Formula & Symmetry & Method & Result \\
\hline
K3Cu3P2 & Cmcm, orthorhombic & r2SCAN & clamped-ion dielectric permittivity ε(∞) 6.40 \\
NaLaO2 & R-3m & r2SCAN & clamped-ion dielectric permittivity ε(∞) 3.58; frequency of the lowest-lying optical mode 103 cm⁻¹; highest zone-centre vibrational frequency including the LO shift 515 cm⁻¹; frequency ω for in-phase motion of sodium and its periodic copies 156 cm⁻¹ \\